First-principles data

With DFT (r2SCAN), we obtain for the (21-30) surface plane of Ge2 O6 Tc1 [No. 162] a surface energy of 1.6 J/m².